Computed values

Q: What does HSE06 give for Pd2NiGa in P4/mmm, #123?
A: The mean density of states in a window of roughly ±0.2 eV centred on EF is 0.430 states/eV per atom, the degree of spin polarisation around EF is -52.86 %, the G_Hill is 68.54 GPa, the Young's modulus E in the Hill approximation is 180.6 GPa, the c11 is 243.6 GPa and the c12 is 124.8 GPa.

Q: What does optPBE-vdW give for NbRh in Pm-3m?
A: The mean density of states in a window of roughly ±0.2 eV centred on EF is 1.790 states/eV per atom and the mean Fermi velocity ⟨vF⟩ is 3.892 10⁵ m/s.

Task: estimate the HISS result for Mn2Co3Ga in Cmmm, #65 (remark: doubtful: it relaxed to a cell whose proportions differ from the given one's by over 8%).
Answer: mean density of states in a window of roughly ±0.2 eV centred on EF 0.179 states/eV per atom, degree of spin polarisation around EF 33.04 % and maximum atom-resolved spin moment 4.223 μ_B

Q: What does PBEsol give for Au4Ag2ZnCd in I4/mmm (+3% uniaxial strain along [110])?
A: The mean density of states in a window of roughly ±0.2 eV centred on EF is 0.294 states/eV per atom, the E_strain is 1.451 meV atom⁻¹ and the applied uniaxial stress (σ > 0 for tension) is 1.002 GPa.

Task: estimate the LDA result for IrPt in Pmma, #51.
Answer: mean density of states in a window of roughly ±0.2 eV centred on EF 1.556 states/eV per atom

Task: estimate the PBEsol result for Cu2Al3 in P-3m1, #164 (-1% uniaxial strain along [11-20]).
Answer: mean density of states in a window of roughly ±0.2 eV centred on EF 0.248 states/eV per atom, E_strain 0.577 meV atom⁻¹ and applied uniaxial stress (σ > 0 for tension) -1.332 GPa

Q: What does OFR2 give for LaYSiSe in R3m, #160?
A: The mean density of states in a window of roughly ±0.2 eV centred on EF is 0.271 states/eV per atom and the mean Fermi velocity ⟨vF⟩ is 3.585 10⁵ m/s.

Q: What does r2SCAN give for ordered Ga0.6In0.4Bi in I-4m2, #119 (+1.6% biaxial strain in the (100) plane)?
A: The mean density of states in a window of roughly ±0.2 eV centred on EF is 0.088 states/eV per atom, the E_strain is 3.862 meV atom⁻¹ and the ⟨σ∥⟩ (tension positive) is 1.111 GPa.